Q: What does GW (G0W0 from PBE) give for tetragonal silicon(IV) sulfide (on the lattice of GeS2)?
A: The calculated minimum direct band gap is 4.461 eV.